Simulation summary

In2NAs [P-4m2] was studied in SCAN, where its density of states N(E) averaged over approximately E_F ± 0.2 eV equals 0.139 states/eV per atom.
Hf3S4Te2 [C2/m] (biaxially strained by -1% in the (100) plane) was studied in rVV10, where its density of states N(E) averaged over approximately E_F ± 0.2 eV equals 0.159 states/eV per atom, its strain-induced change in total energy equals 0.891 meV/atom and its avg. in-plane stress (+ = tension) equals -0.551 GPa.
HfNb2 [Cmmm] (in the unit cell of TaNb2) was studied in DFT-PBEsol, where its density of states N(E) averaged over approximately E_F ± 0.2 eV equals 1.410 states/eV per atom.
Within TASK, SnSi3 [Cmcm] is found to have a density of states N(E) averaged over approximately E_F ± 0.2 eV of 0.119 states/eV per atom.
MgPt2Ga [P4/mmm] was studied in BLYP, where its density of states N(E) averaged over approximately E_F ± 0.2 eV equals 0.215 states/eV per atom and its mean Fermi speed equals 10.95 10⁵ m/s.
Within DFT-HSE06, Au2AgSn2 [P3m1] is found to have a density of states N(E) averaged over approximately E_F ± 0.2 eV of 0.302 states/eV per atom.
Within DFT (LDA), P2SSe2 [C2/m] (on the lattice of As2SSe2) is found to have a density of states N(E) averaged over approximately E_F ± 0.2 eV of 0.100 states/eV per atom.
TaVSi4 [Cm] was studied in MS2, where its density of states N(E) averaged over approximately E_F ± 0.2 eV equals 0.554 states/eV per atom.
Within rSCAN, ScNi5 [F-43m] (biaxially strained by +1.6% in the (111) plane) is found to have a density of states N(E) averaged over approximately E_F ± 0.2 eV of 1.363 states/eV per atom.
Within DFT-r2SCAN, Mo4Al3Pt [Fmm2] is found to have a density of states N(E) averaged over approximately E_F ± 0.2 eV of 0.506 states/eV per atom.
gallium phosphide [P-6m2] was studied in DFT-PBEsol, where its density of states N(E) averaged over approximately E_F ± 0.2 eV equals 0.405 states/eV per atom, its mean Fermi speed equals 10.58 10⁵ m/s and its energy relative to zinc blende equals 477.5 meV/atom.
Within DFT-HSE06, SrMgCu2 [R3m] (in the unit cell of SrMgZn2) is found to have a density of states N(E) averaged over approximately E_F ± 0.2 eV of 0.416 states/eV per atom and a mean Fermi speed of 7.504 10⁵ m/s.
V5Pb [Cmmm] was studied in DFT-HSE06, where its density of states N(E) averaged over approximately E_F ± 0.2 eV equals 0.552 states/eV per atom.
LaGaAl [P63/mmc] was studied in vdW-DF-cx, where its density of states N(E) averaged over approximately E_F ± 0.2 eV equals 0.624 states/eV per atom.
Within HISS+SOC, MgLa2 [C2/c] is found to have a density of states N(E) averaged over approximately E_F ± 0.2 eV of 0.865 states/eV per atom.
PdAuZn [Cm] (-2.25% biaxial strain in the (001) plane, other dimensions held) was studied in DFT-HSE06, where its density of states N(E) averaged over approximately E_F ± 0.2 eV equals 0.185 states/eV per atom, its strain-induced change in total energy equals 17.52 meV/atom and its avg. in-plane stress (+ = tension) equals -8.524 GPa.